First-principles data

We ran DFT (r2SCAN) on hexagonal Hf6 Hg2 Se1 [P-62m] and found that its density is 13.78 g/cm³, its energy above competing phases is 102 meV/atom, its cohesive energy is 4.95 eV/atom and its states at Fermi level is 0.58 per eV per atom.
When monoclinic Cs2 Fe2 K1 S4 [C2/m] is calculated with DFT (r2SCAN), the volume is 30.3 Å³/atom.
We ran r2SCAN+rVV10 on LaAgCd2Te4 [P3m1] and found that its energy of formation is -0.83 eV/atom.
When triclinic Co2 F7 [P-1] is calculated with DFT (r2SCAN) (remark: the magnetic order is undecided), the net moment is 0.00 μB/atom.
We ran the learned potential PET-OMATPES, at its own relaxed structure and not DFT's on Mn2PtGa2 [I4/mmm] and found that its volume in a learned potential, at its own relaxed structure is 14.78 Å³ per atom, its formation energy in a learned potential, at its own relaxed structures is -0.391 eV per atom and its energy above rivals in a learned potential, at its own relaxed structures is 148 meV per atom.
When orthorhombic Cl3 K2 Tl1 [Cmmm] is calculated with r2SCAN+rVV10, the density is 4.06 g/cm³, the energy above competing phases is 22 meV/atom and the cohesive energy is 3.26 eV/atom.
We ran DFT (r2SCAN) on Nd2Os3Si3 [P4/nmm] (no spin) and found that its density is 10.49 g/cm³ and its states at Fermi level is 0.622 per eV per atom.
We ran r2SCAN+U on MnPdF6 [P-31c] and found that its density is 4.61 g/cm³ and its energy above competing phases is 51 meV/atom.
We ran DFT (r2SCAN) on cubic Ni2 Sc1 Ti1 [Fm-3m] and found that its density is 6.05 g/cm³, its energy above competing phases is 83 meV/atom, its cohesive energy is 4.87 eV/atom and its states at Fermi level is 0.92 per eV per atom.
When rhombohedral potassium hexafluorophosphate (KPF6) [R-3m] is calculated with DFT (r2SCAN), the electronic permittivity by r2SCAN is 1.86.
When AgSn3SbTe5 [R3m] is calculated with hybrid DFT (HSE06), the calculated least direct gap is 0.23 eV.
When monoclinic B3 Be1 F1 O5 [Pc] is calculated with DFT (r2SCAN), the energy above competing phases is 27 meV/atom.
We ran r2SCAN+U on CoMn2F6 [P-1] and found that its calculated least direct gap is 3.14 eV.
We ran hybrid DFT (HSE06) on orthorhombic Al1 K1 S4 Si1 [I222] and found that its calculated least direct gap is 4.68 eV.
We ran GW (G0W0 from HSE06) on AgAuF6 [Ia-3] (start: HSE06) and found that its calculated band gap is 2.03 eV.
We ran DFT (r2SCAN) on Ca2NbMoO6 [P21/c] and found that its density is 5.00 g/cm³ and its cohesive energy is 6.23 eV/atom.